Calculated properties

PBE0-D3(BJ)//ωB97X-D3(BJ) predicts that dissociative electron attachment to gas-phase GeH₂(py) yielding H⁻ and GeH(py) (py: pyridine) (remark: not checked against measurements) has a 0 K thermochemical threshold energy of 2.12 eV.

r2SCAN-D4//ωB97X-D3(BJ) gives the gas-phase ion-pair formation e⁻ + SOF → SO⁺ + F⁻ + e⁻ (remark: not checked against measurements) a 0 K thermochemical threshold energy of 10.97 eV.

B2GP-PLYP-D3(BJ)//ωB97X-D3(BJ) gives the gas-phase dissociative ionization e⁻ + Ga(acac) → Ga + acac⁺ (rearranged) + 2 e⁻ (acac: acetylacetonato) (remark: not checked against measurements) a 0 K thermochemical threshold energy of 12.80 eV.

r2SCAN-D4//ωB97X-D3(BJ) gives the gas-phase DEA channel Ti(OH) + e⁻ → Ti⁻ + OH (remark: not checked against measurements; a ground state's spin is unsure) a 0 K thermochemical threshold energy of 4.31 eV.

PBE0-D3(BJ)//ωB97X-D3(BJ) predicts that dissociative electron ionisation of an isolated PH(OH) molecule into PH⁺, neutral OH and 2 outgoing electrons (remark: not checked against measurements) has a 0 K thermochemical threshold energy of 13.99 eV.

ωB97M-V//ωB97X-D3(BJ) gives the gas-phase ion-pair formation e⁻ + Cu(nacnac)(NH3) → Cu(NH3)⁺ + nacnac⁻ + e⁻ (nacnac: N,N'-dimethyl-2,4-pentanediiminato) (remark: not checked against measurements) a 0 K thermochemical threshold energy of 7.71 eV.

PBE0-D3(BJ)//ωB97X-D3(BJ) predicts that the gas-phase dissociative ionization e⁻ + AlMe2(dmae) → AlMe2⁺ + dmae + 2 e⁻ (dmae: 2-dimethylaminoethoxo) (remark: not checked against measurements) has a 0 K thermochemical threshold energy of 11.72 eV.

PBE0-D3(BJ)//ωB97X-D3(BJ) predicts that the gas-phase dissociative ionization e⁻ + Rh(acac)(C2H4)2 → Rh(acac)(C2H4) + C2H4⁺ + 2 e⁻ (acac: acetylacetonato) (remark: not checked against measurements) has a 0 K thermochemical threshold energy of 11.98 eV.